Calculated properties

DFT-LDA predicts that P substituting for C (site 2 of 3) in SiGe5C6 (P31m) (1 in 18) (remark: doubtful: it includes the strain energy of another functional's geometry) has a substitutional energy of 2.1 eV.

DFT (PBE) gives Pt substituting for Ni (3-fold site) in Fe3Ni20B6 (Fm-3m) (1 in 20) a substitutional energy of 0.1 eV.

PET-OMAD-S (machine-learned potential) gives Ag incorporated on the Cd sublattice (AgCd) in monoclinic Cd2AsP3 (C2, no. 5) (substitution level 1/8) a substitutional energy of 0.4 eV.

rev-vdW-DF2 predicts that Mg incorporated on the Li sublattice (MgLi) in ferroelectric TaLiO3 (R3c, no. 161) (substitution level 1/8) (remark: doubtful: it includes the strain energy of another functional's geometry) has a substitutional energy of 0.3 eV.

DFT (PBEsol) predicts that N incorporated on the O sublattice (NO) (next to 1 Cd and 3 Mg) in triclinic ZnCdMgO3 (P1, no. 1) (substitution level 1/12) has a substitutional energy of 5.4 eV.

optB88-vdW gives Al incorporated on the Ti sublattice (AlTi) in 1T-TiSe2 (substitution level 1/9) (remark: doubtful: it includes the strain energy of another functional's geometry) a substitutional energy of 1.5 eV.

DFT (PBEsol) gives Ir incorporated on the Pt sublattice (IrPt) in fluorite-type In2Pt (substitution level 1/8) a substitutional energy of 1.0 eV.

MACE-MPA-0 (machine-learned potential) predicts that Sb incorporated on the Zr sublattice (SbZr) (site 2 of 2) in orthorhombic Zr2CeCaO7 (Imma, no. 74) (substitution level 1/8) has a substitutional energy of 4.7 eV.

r2SCAN meta-GGA predicts that Ti incorporated on the Lu sublattice (TiLu) in tetragonal MnCoLuSi2 (I-4m2, no. 119) (substitution level 1/5) (remark: doubtful: it includes the strain energy of another functional's geometry) has a substitutional energy of 1.1 eV.

AM05 predicts that Sc incorporated on the Ti sublattice (ScTi) in tetragonal GeTiO4 (P-42_1m, no. 113) (substitution level 1/4) (remark: doubtful: it includes the strain energy of another functional's geometry) has a substitutional energy of 1.1 eV.

r2SCAN meta-GGA gives Sb incorporated on the Mo sublattice (SbMo) (site 2 of 2) in hexagonal Mo3TiN4 (P-6m2, no. 187) (substitution level 1/12) a substitutional energy of 5.0 eV.

PET-MAD-S 1.6 (machine-learned potential) predicts that Al substituting for In in Heusler ScCu2In (Fm-3m) (1 in 8) has a substitutional energy of -0.4 eV.